Task: estimate the SevenNet-l3i5 (machine-learned potential) result for CeNiMg in P-62m (remark: without LO-TO splitting).
Answer: highest Γ-point phonon frequency 268 cm-1

Task: estimate the r2SCAN result for AlPtW<sub>6</sub> in Pm-3.
Answer: mass per unit volume 17.65 g/cc, average nearest-neighbor distance ⟨d<sub>NN</sub>⟩ 2.545 Å, lattice parameter a 4.995 Å and average of the 14 shortest interatomic distances from the W site 2.903 Å

Task: estimate the mBEEF result for Rh<sub>3</sub>W in I4/mmm.
Answer: electronic DOS in a window of about ±0.2 eV centered on the Fermi energy 0.603 states/eV per atom and energy relative to the P63/mmc phase 38.54 meV per atom

Task: estimate the PBEsol result for PtCd<sub>2</sub>SSe<sub>2</sub> in P-3m1.
Answer: lowest zone-center optical phonon frequency (negative if imaginary) 51.53 cm-1, optical reflectance for 589 nm light 41.59 %, real refractive index (589 nm) 3.311, optical extinction coefficient at a wavelength of 589 nm 2.022, real refractive index (193 nm) 1.231 and optical extinction coefficient at a wavelength of 193 nm 1.830